Computed values

molybdenum chloride (MoCl6) (space group Im-3m) / rev-vdW-DF2 / ΔHf: -0.87 eV atom⁻¹
lead hafnium tin oxide (Pb2HfSnO6) (space group P4/mmm) / MACE-MPA-0 (machine-learned potential) (remark: without LO-TO splitting) / ω_max(Γ): 753 1/cm